Compound, Case, Method, Remark, Energy of the lowest split conduction-band-edge level in the doped crystal relative to the undoped edge [eV], Spectral weight of the lowest sublevel of the split CBM [%], Doping-induced energy shift of the second level from the bottom of the split CB edge manifold [eV], Unfolded spectral weight of the second-lowest component of the split conduction band minimum [%]
InSb (F-43m) with S on 3.12% of the Sb sites (4.5×10²⁰ cm⁻³), "periodic array of neutral dopants, at the undoped r2SCAN+rVV10 lattice, no spin-orbit coupling", DFT-r2SCAN, not checked against measurements; the doped cell's gap is inverted, -0.218, 85, 0.486, 11
diamond (Fd-3m) with Te on 3.12% of the C sites (5.5×10²¹ cm⁻³), "periodic array of neutral dopants, at the undoped r2SCAN lattice, site symmetry 3m, no spin-orbit coupling", HSE06 on r2SCAN geometries, "not checked against measurements; another form is close in energy, and other methods may prefer it; the conduction band edge is ill-defined", -1.217, 54, 0.008, 34